With r²SCAN+rVV10, we obtain for C7H7ClCuNO2 (P21/c) a bulk modulus of 19 GPa. Calculations on AgGaSiO4 (I-4) with DFT-r2SCAN yield a mean Bader charge (Ag) of 0.69 e, a mean Bader charge (Ga) of 2.02 e, a mean Bader charge (Si) of 3.32 e and a mean Bader charge (O) of -1.51 e. With DFT-r2SCAN, we obtain for Os-189 Mossbauer data on EuOsO4 (P-1) a mean isomer shift against a source of ¹⁸⁹Ir of -0.15 mm/s. With DFT-r2SCAN, we obtain for Rb2Zn3GeP4 (C222) an energy of formation of -0.4 eV per atom. Calculations on UO2Cl2·H2O (P21/m) with DFT-HSE06 yield a calculated band gap of 4.2 eV. With DFT-r2SCAN, we obtain for Tm4Ir7Ge6 (Im-3m) an interband ε2 (3 eV) of 19 and an interband ε2 (5 eV) of 10. Calculations on LaMnFeO5 (Pbam) with r²SCAN+U yield a mean Bader basin volume (La) of 17.4 Å³, a mean Bader basin volume (Mn) of 6.7 Å³, a mean Bader basin volume (Fe) of 9.0 Å³ and a mean Bader basin volume (O) of 12.7 Å³. Calculations on Sc6O5 (C2/m) with DFT-r2SCAN yield a bulk modulus of 166 GPa. With DFT-r2SCAN, we obtain for Ag3Au6Ga (P21/m) a mean Bader charge (Ag) of 0.22 e, a mean Bader charge (Au) of -0.24 e and a mean Bader charge (Ga) of 0.76 e. Calculations on C12H8CuN6O7 (C2/c) with r²SCAN+rVV10 yield a hole mass (along b) of 32 m_e. Calculations on SrAuAs2 (Cmcm) with DFT-r2SCAN yield a plasma frequency of 5.23 eV, a rms Fermi velocity of 8.00 ×10⁵ m/s, a resistivity times mean free path of 15.6 ×10⁻¹⁶ Ω m², a lowest plasma frequency of 1.94 eV, a highest plasma frequency of 7.39 eV and a resistivity times mean free path along best axis of 8.56 ×10⁻¹⁶ Ω m². Calculations on Hf2NbSe6 (C2/m) with r²SCAN+rVV10 yield a mean Bader basin volume (Hf) of 12.9 Å³, a mean Bader basin volume (Nb) of 13.7 Å³ and a mean Bader basin volume (Se) of 30.4 Å³.